When ZrO2, polar orthorhombic phase (Pca21) ((011)-oriented film, 0% biaxial strain) is calculated with r2SCAN+rVV10, the mean Born effective charge of Zr is 5.38 e and the mean Born effective charge of O is -2.69 e.